Simulation summary

tetragonal CuNi4Pt3 (I4/mmm) by r²SCAN => electronic density of states near the Fermi level (within about 0.2 eV) 1.113 states/eV per atom, spin polarisation of the electronic states near the Fermi level -70.55 %, largest atomic spin magnetic moment 0.862 μ_B
cubic MnSi2 (Fm-3m) by LDA => electronic density of states near the Fermi level (within about 0.2 eV) 1.110 states/eV per atom, avg. Fermi velocity v_F 3.309 10⁵ m/s, largest atomic spin magnetic moment 0.000 μ_B, spin polarisation of the electronic states near the Fermi level -16.98 %
tetragonal CuFeIr6 (P4/mmm), ε_[110] = -1.2%, uniaxial by r²SCAN => electronic density of states near the Fermi level (within about 0.2 eV) 1.008 states/eV per atom, spin polarisation of the electronic states near the Fermi level 0.93 %, largest atomic spin magnetic moment 3.215 μ_B, elastic strain energy 2.463 meV/atom, uniaxial stress σ (positive in tension) -4.790 GPa
hexagonal Ge2NbZr (P-6m2), at p = 5 GPa by PBEsol+SOC => electronic density of states near the Fermi level (within about 0.2 eV) 0.531 states/eV per atom
tetragonal CsGeO (I4/mmm) by HSE06 => electronic density of states near the Fermi level (within about 0.2 eV) 0.187 states/eV per atom
Nb2CS2 (R-3m), -0.8% uniaxial strain along [11-20] by rev-vdW-DF2 => electronic density of states near the Fermi level (within about 0.2 eV) 0.309 states/eV per atom, elastic strain energy 0.817 meV/atom, uniaxial stress σ (positive in tension) -2.052 GPa
RhCu4Al5 (C2/m), +4.5% biaxial strain in the (010) plane by MS0 => electronic density of states near the Fermi level (within about 0.2 eV) 0.286 states/eV per atom
NbS2 (P42/mnm) by HSE06 => electronic density of states near the Fermi level (within about 0.2 eV) 0.415 states/eV per atom
NiIn4 (Im-3m) by HSEsol (remark: doubtful) => electronic density of states near the Fermi level (within about 0.2 eV) 0.437 states/eV per atom, polycrystalline shear modulus in the Voigt-Reuss-Hill approximation 22.25 GPa, aggregate Young's modulus Y (VRH) 60.52 GPa, Poisson's ratio (Hill) 0.360, aggregate compressional wave velocity V_P 3.611 km/s, v_t (polycrystal) 1.688 km/s
tetragonal Fe2MnNi4Pt (P4/mmm) by WC => electronic density of states near the Fermi level (within about 0.2 eV) 0.898 states/eV per atom, spin polarisation of the electronic states near the Fermi level -16.68 %, largest atomic spin magnetic moment 2.978 μ_B
tetragonal CrMg3 (I4/mmm) by r²SCAN+rVV10 => electronic density of states near the Fermi level (within about 0.2 eV) 0.438 states/eV per atom, spin polarisation of the electronic states near the Fermi level -7.49 %, largest atomic spin magnetic moment 4.221 μ_B
tetragonal CSi3Sn6 (I-4m2) by r²SCAN (remark: doubtful) => electronic density of states near the Fermi level (within about 0.2 eV) 0.170 states/eV per atom
CoNiV2P4 (P-3m1) by PBEsol => electronic density of states near the Fermi level (within about 0.2 eV) 0.520 states/eV per atom
hexagonal BaNiS3 (P6_3/mmc) by PBEsol => electronic density of states near the Fermi level (within about 0.2 eV) 0.353 states/eV per atom
orthorhombic CuNiPdSb (Pmmm) by N12 => electronic density of states near the Fermi level (within about 0.2 eV) 0.672 states/eV per atom, avg. Fermi velocity v_F 4.621 10⁵ m/s
tetragonal BiPd6Zr (P4/mmm) by PBEsol (remark: doubtful) => electronic density of states near the Fermi level (within about 0.2 eV) 0.416 states/eV per atom